Simulation summary

clean W(110), surface W atom (bonded to 10 W, and to N of the adsorbate; level with the adsorbate-free surface's top heavy atom; one of 4 alike) beside adsorbed atomic N, coverage 0.88 per nm² / r²SCAN+rVV10 / shortest bond length W-W: 2.73 Å / longest bond length W-W: 3.23 Å / bond length W-N (to the adsorbate): 1.95 Å